DFT results

DFT-PBEsol run on CdMn4Se4Te [Cm] (remark: not the ground state) finished: highest spin magnetic moment among all atomic sites = 4.353 Bohr magnetons